Simulation summary

clean (100) surface of TiN, reaction Ru(EtCp)(NC4H4) → C11H12NRu* + H* (by C-H scission, on the surface's metal atoms; Ru(EtCp)(NC4H4) = (ethylcyclopentadienyl)(pyrrolyl)ruthenium) at a full inhibitor layer of aniline (bound by aniline → C6H6N* + ½ H2; 4.5 per nm²), 1.78 nm² surface unit cell
functional: rev-vdW-DF2//r2SCAN+rVV10
remark: not checked against measurements; from a constrained structure, not a true saddle; the inhibitors move aside, over an unknown barrier
ΔE‡ relative to the separated reactants: 4.36 eV
transition-state energy difference between the inhibited and uninhibited surfaces (inhibited − uninhibited, each at its best site): 4.64 eV

a-Si$_{3}$N$_{4}$ surface bearing 4.3 NH$_{2}$ groups and 4.3 NH groups per nm², reaction N-H* + Ni(dmap)2 → N-Ni(dmap)* + Hdmap (Ni(dmap)2 = bis(1-dimethylamino-2-propoxo)nickel), 2.33 nm² surface unit cell
functional: ωB97M-V//r2SCAN+rVV10
remark: r2SCAN+rVV10 missed its lab check on barriers; a structure isn't fully relaxed; its edge-sharing tetrahedra may be unusually reactive; its electronic state is in doubt; one patch of a glass that a learned potential made; the slab has a lower form
ΔE‡ relative to the separated reactants: -0.22 eV